First-principles data

We ran HSE on Rb5CuSb2 in R-3m and found that its formation energy is -0.40 eV/atom.

We ran LDA on a neutral Cs-on-Rb antisite in CsRbHgSn in Amm2 (32-atom cell, from the pure elements) (remark: doubtful: it includes the strain energy of another functional's geometry) and found that its energy of formation is -0.15 eV.

When a neutral V vacancy (6-fold site) in V3GaC2 in P63/mmc (48-atom cell, from the pure elements) is calculated with HSE (remark: doubtful: it includes the strain energy of another functional's geometry), the energy of formation is 5.25 eV.

When a (110)-oriented Al₅Ir₄Ti surface in P4/mmm (4.2 Å thick film) is calculated with HSE (remark: doubtful: it includes the strain energy of another functional's geometry), the specific surface energy is 2.32 J m⁻².

When the (111) surface of Cu2P in Fm-3m (12.5 Å film) is calculated with TM, the average DOS within approximately ±0.2 eV of the Fermi level is 0.445 states/eV per atom.

We ran r²SCAN on Ca4InSnGe4 in P4/m and found that its average DOS within approximately ±0.4 eV of the Fermi level is 0.387 states/eV per atom.

We ran PET-OMAD-S (machine-learned potential) on IrNb₃Pt₂ in P4/mmm and found that its formation energy is -0.61 eV/atom.

When AgAl₃Ti₂ in Amm2 is calculated with PBEsol+DMFT, the maximum dynamically screened moment of a d shell in the paramagnetic state is 0.392 μB and the largest instantaneous d-electron local moment is 1.713 μB.